First-principles data

compound & symmetry & system & functional & result \\
\hline
TbMgNi & Cmcm & (101) surface, no spin & DFT (r2SCAN) & surface energy 1.1 J m⁻² \\
MoSi2-type HfPd₂ & - & (110) surface plane & the study of adsorption in the RPA (on RPBE's orbitals and structures) & E_top − E_other for CO (RPA, most favorable other site) 0.26 eV \\
ordered Mg₀.₈Hg₀.₂S & R3m & - & hybrid DFT (HSE06) & calculated band gap Eg 2.3 eV \\
Ni₃In₂O₈ & C2/m & - & DFT (r2SCAN) & theoretical density 6.37 g/cc; decomposition energy (negative if stable) 40 meV/atom; cohesive energy 4.50 eV per atom \\
Ba₆La₂Ga₄O₁₅ & Cc & (111̄) surface plane & DFT (r2SCAN) & surface energy 0.9 J m⁻² \\
Nb₂B & I4/mcm & (112) surface plane & DFT (r2SCAN) & work function 3.2 eV \\
ZnMnSi₂O₆ & P2₁/c & - & r²SCAN+U & ΔHf -2.6 eV per atom \\
BaNi2(AsO4)2 & R-3 & neutral Ni vacancy & r²SCAN+U & net moment change per monovacancy (ΔM_vac) 2 μB \\